Computed values

| Compound | Space group | Case | Method | Electron-phonon mass enhancement parameter λ | Average distance an electron travels between collisions at 300 K [nm] |
|---|---|---|---|---|---|
| AlRh | #65 | - | DFT (r2SCAN) | 0.115 | 59.49 |
| LaYSn2 | Amm2 | - | DFT (r2SCAN) | 0.439 | 5.004 |
| CsCl-type PdLi | - | - | DFT (PBEsol) | 0.153 | 30.92 |
| BaScO3 | Pm-3m | - | DFT (PBEsol) | 0.370 | 2.878 |
| SrCuZn2Sn | Imm2 | on the lattice of SrAuZn2Sn | DFT (r2SCAN) | 0.673 | 5.229 |
| TaVC | #8 | - | DFT (r2SCAN) | 0.309 | 5.138 |
| SrLaAgCu | #216 | on the lattice of CaLaAgCu | DFT (r2SCAN) | 0.473 | 5.098 |
| SrCdZn2Sn | Imm2 | - | DFT (r2SCAN) | 0.580 | 6.601 |